Formula	Symmetry	Theory	Result
MoFe₄Al₃	P4/mmm	r2SCAN with spin–orbit coupling	orbital magnetic moment of iron with spins along c 0.054 μ_B; μ_orb of Fe (spins ∥ [1 1̄ 0]) 0.060 μ_B
ScFeGa5	P4/mmm	r2SCAN with spin–orbit coupling	orbital magnetic moment of iron with spins along c 0.044 μ_B; orbital contribution to the Fe magnetic moment with spins oriented along the a axis 0.053 μ_B
YBiIrO₆	P3̄1c	r2SCAN with spin–orbit coupling	orbital magnetic moment of iridium with spins along c -0.009 μ_B; orbital magnetic moment of oxygen with spins along c 0.010 μ_B; μ_orb of Ir (spins ∥ [1 1̄ 0]) -0.020 μ_B; μ_orb of O (spins ∥ [1 1̄ 0]) 0.009 μ_B
BaVSeS2	Amm2	r2SCAN with spin–orbit coupling	orbital contribution to the Se magnetic moment with spins oriented along the a axis 0.017 μ_B; Se orbital moment for magnetization along the b axis 0.011 μ_B